HSE06 predicts that LuBi3O6 [R-3, rhombohedral] has a net magnetic moment μ of 0.00 μB per atom.